| Formula | Symmetry | Case | Functional | Remark | Result |
|---|---|---|---|---|---|
| CuAg3In2 | #10 | - | r²SCAN+rVV10 | - | formation energy per atom 0.0 eV per atom |
| Mg2La2Ag2Si3Ge | #5 | - | r2SCAN | - | V/N 21 Å³/atom |
| GaAl3N3As | #8 | under 6 GPa pressure | PBEsol | - | softest optical mode frequency at q = 0 (negative if unstable) 94.07 1/cm |
| SrCdAsI | #166 | +2% biaxial strain parallel to (0001), zero out-of-plane strain | HSE06+D3(BJ) | - | calculated E_g 1.4 eV |
| IrPt3Rh4 | #166 | under 4.5 GPa pressure | HSE06 | - | calculated E_g 0.0 eV |
| HfTi2S4Se2 | P-3m1 | - | HSE06+D3(BJ) | without LO-TO splitting | ω_max(Γ) 387 1/cm |
| TlAlS2 | I-4m2 | - | r2SCAN | - | softest optical mode frequency at q = 0 (negative if unstable) 43.22 1/cm; mean phonon thermal conductivity κ_ph at a temperature of 300 K 2.735 W/mK; in-plane (⊥ c) lattice thermal conductivity at 300 K 3.806 W/mK; lattice thermal conductivity in the c direction at 300 K 0.594 W/mK; isotropic average of the lattice thermal conductivity tensor at 300 K in the absence of isotopic disorder 2.753 W/mK |
| NaLi3Be2Te3S | #8 | - | r²SCAN+rVV10 | doubtful: the cell and its end members may not have kept one structure | ΔE_mix vs. Cm NaLi3Be2S4 and Cm NaLi3Be2Te4 12.91 meV/atom |